Crystal	Symmetry	System	Theory	Remark	Result
4H-SiC	P63mc	As on Si's site next to interstitial H, on the quasi-cubic site of Si, net spin 0 μB at charge +2 and 1 μB at charge +1, in a metastable form at charge +2	DFT-HSE06	one charge is never the lowest (negative U); the pair isn't bound at some charges; such values missed their lab check	reorganisation energy λ for q = +2, starting at the q = +1 equilibrium geometry 1.36 eV
alpha-quartz SiO2	P3221	Ge on Si's site next to Zr on Si's site, net spin 0 μB at charge 0 and 1 μB at charge -1	DFT-r2SCAN	the same atoms are lower as another defect; the pair isn't bound at some charges; such values missed their lab check	reorganisation energy λ for q = 0, starting at the q = -1 equilibrium geometry 2.98 eV
corundum (Al2O3)	-	Te incorporated on the O sublattice (Te_O), overall spin moment 1 μB when the defect charge is -1, 0 μB when it is -2	DFT-HSE06	one charge is never the lowest (negative U); from an extrapolated curve; such values missed their lab check	reorganisation energy λ for q = -2, starting at the q = -1 equilibrium geometry 1.58 eV; mean number of phonons emitted (Huang–Rhys factor) on relaxing in charge state -2 from the charge -1 geometry 22
diamond cubic Si	Fd-3m	Bi on Si's site next to S on Si's site, net spin 0 μB at charge +1 and 1 μB at charge 0	DD-r2SCAN	it has rearranged away from the named sites; such values missed their lab check	reorganisation energy λ for q = +1, starting at the q = 0 equilibrium geometry 0.04 eV; mean number of phonons emitted (Huang–Rhys factor) on relaxing in charge state +1 from the charge 0 geometry 1.4; 1D effective phonon energy ħΩ, charge +1, +1/0 CCD 31 meV; reorganisation energy λ for q = 0, starting at the q = +1 equilibrium geometry 0.04 eV; mean number of phonons emitted (Huang–Rhys factor) on relaxing in charge state 0 from the charge +1 geometry 1.3; 1D effective phonon energy ħΩ, charge 0, +1/0 CCD 29 meV
α-GaN	-	Be incorporated on the Ga sublattice next to a Ga-site vacancy (Be_Ga–V_Ga), overall spin moment 2 μB when the defect charge is +2, 1 μB when it is +1	HISS	the same atoms are lower as another defect; such values missed their lab check	reorganisation energy λ for q = +2, starting at the q = +1 equilibrium geometry 0.76 eV; mean number of phonons emitted (Huang–Rhys factor) on relaxing in charge state +2 from the charge +1 geometry 18; 1D effective phonon energy ħΩ, charge +2, +2/+1 CCD 37 meV; reorganisation energy λ for q = +1, starting at the q = +2 equilibrium geometry 0.77 eV; mean number of phonons emitted (Huang–Rhys factor) on relaxing in charge state +1 from the charge +2 geometry 18; 1D effective phonon energy ħΩ, charge +1, +2/+1 CCD 38 meV
rock-salt MgO	-	O-site vacancy (V_O), overall spin moment 0 μB when the defect charge is +2, 1 μB when it is +1	DFT-HSE06	such values missed their lab check	reorganisation energy λ for q = +2, starting at the q = +1 equilibrium geometry 1.22 eV; mean number of phonons emitted (Huang–Rhys factor) on relaxing in charge state +2 from the charge +1 geometry 18; 1D effective phonon energy ħΩ, charge +2, +2/+1 CCD 58 meV; reorganisation energy λ for q = +1, starting at the q = +2 equilibrium geometry 1.25 eV; mean number of phonons emitted (Huang–Rhys factor) on relaxing in charge state +1 from the charge +2 geometry 19; 1D effective phonon energy ħΩ, charge +1, +2/+1 CCD 60 meV
ordered Hf0.5Zr0.5O2	Pc	La incorporated on the Zr sublattice next to an O-site vacancy (La_Zr–V_O), O site, 1 Hf + 2 Zr neighbours at a mean 2.11 Å, net moment 0 μB at charge +1 and 1 μB at charge 0	DD-r2SCAN	such values missed their lab check	reorganisation energy λ for q = +1, starting at the q = 0 equilibrium geometry 1.13 eV; mean number of phonons emitted (Huang–Rhys factor) on relaxing in charge state +1 from the charge 0 geometry 33; 1D effective phonon energy ħΩ, charge +1, +1/0 CCD 28 meV; reorganisation energy λ for q = 0, starting at the q = +1 equilibrium geometry 1.17 eV; mean number of phonons emitted (Huang–Rhys factor) on relaxing in charge state 0 from the charge +1 geometry 33; 1D effective phonon energy ħΩ, charge 0, +1/0 CCD 30 meV
wurtzite AlN	P6_3mc	Ga incorporated on the Al sublattice next to an Al-site vacancy (Ga_Al–V_Al), overall spin moment 3 μB when the defect charge is 0, 2 μB when it is -1	DFT-HSE06	such values missed their lab check	reorganisation energy λ for q = 0, starting at the q = -1 equilibrium geometry 0.63 eV; mean number of phonons emitted (Huang–Rhys factor) on relaxing in charge state 0 from the charge -1 geometry 10; 1D effective phonon energy ħΩ, charge 0, 0/-1 CCD 52 meV; reorganisation energy λ for q = -1, starting at the q = 0 equilibrium geometry 0.65 eV; mean number of phonons emitted (Huang–Rhys factor) on relaxing in charge state -1 from the charge 0 geometry 9.4; 1D effective phonon energy ħΩ, charge -1, 0/-1 CCD 59 meV
baddeleyite-type HfO2	-	Ca incorporated on the Hf sublattice next to an O-site vacancy (Ca_Hf–V_O), O site, CN = 3 (Hf), d_avg = 2.08 Å, M = 0 μB (q = 0), 1 μB (q = -1), metastable at q = -1	DD-r2SCAN	such values missed their lab check	reorganisation energy λ for q = 0, starting at the q = -1 equilibrium geometry 1.39 eV; mean number of phonons emitted (Huang–Rhys factor) on relaxing in charge state 0 from the charge -1 geometry 44; 1D effective phonon energy ħΩ, charge 0, 0/-1 CCD 27 meV; reorganisation energy λ for q = -1, starting at the q = 0 equilibrium geometry 1.40 eV; mean number of phonons emitted (Huang–Rhys factor) on relaxing in charge state -1 from the charge 0 geometry 42; 1D effective phonon energy ħΩ, charge -1, 0/-1 CCD 29 meV
beta-Si3N4	P63/m	Ge on Si's site next to P on Si's site, net spin 1 μB at charge 0 and 0 μB at charge -1, in a metastable form at charge -1	DFT-r2SCAN	one charge is never the lowest (negative U); such values missed their lab check	reorganisation energy λ for q = 0, starting at the q = -1 equilibrium geometry 1.69 eV; mean number of phonons emitted (Huang–Rhys factor) on relaxing in charge state 0 from the charge -1 geometry 43; 1D effective phonon energy ħΩ, charge 0, 0/-1 CCD 36 meV; reorganisation energy λ for q = -1, starting at the q = 0 equilibrium geometry 1.26 eV; mean number of phonons emitted (Huang–Rhys factor) on relaxing in charge state -1 from the charge 0 geometry 31; 1D effective phonon energy ħΩ, charge -1, 0/-1 CCD 36 meV
bixbyite In2O3	Ia-3	Ga incorporated on the In sublattice next to an In-site vacancy (Ga_In–V_In), In sites with 6 O ligands, mean bond length 2.19 Å, and 6 O ligands, mean bond length 2.19 Å, net spin moment 3 μB when the charge is +2 and 2 μB when it is +1	DFT-HSE06	the same atoms are lower as another defect; such values missed their lab check	reorganisation energy λ for q = +2, starting at the q = +1 equilibrium geometry 0.88 eV; mean number of phonons emitted (Huang–Rhys factor) on relaxing in charge state +2 from the charge +1 geometry 28; 1D effective phonon energy ħΩ, charge +2, +2/+1 CCD 27 meV; reorganisation energy λ for q = +1, starting at the q = +2 equilibrium geometry 1.08 eV; mean number of phonons emitted (Huang–Rhys factor) on relaxing in charge state +1 from the charge +2 geometry 31; 1D effective phonon energy ħΩ, charge +1, +2/+1 CCD 31 meV
zinc-blende GaAs	-	Ir incorporated on the Ga sublattice (Ir_Ga), overall spin moment 2 μB when the defect charge is 0, 3 μB when it is -1	DFT-r2SCAN	the spin is unsure; such values missed their lab check	reorganisation energy λ for q = 0, starting at the q = -1 equilibrium geometry 0.11 eV; mean number of phonons emitted (Huang–Rhys factor) on relaxing in charge state 0 from the charge -1 geometry 7.9; 1D effective phonon energy ħΩ, charge 0, 0/-1 CCD 13 meV; reorganisation energy λ for q = -1, starting at the q = 0 equilibrium geometry 0.12 eV; mean number of phonons emitted (Huang–Rhys factor) on relaxing in charge state -1 from the charge 0 geometry 8.1; 1D effective phonon energy ħΩ, charge -1, 0/-1 CCD 14 meV
β-Ga2O3	C2/m	Br on O's site, on the O site with 3 Ga neighbours at a mean 1.91 Å, net spin 0 μB at charge +3 and 1 μB at charge +2	HISS	one charge is never the lowest (negative U); such values missed their lab check	reorganisation energy λ for q = +2, starting at the q = +3 equilibrium geometry 3.02 eV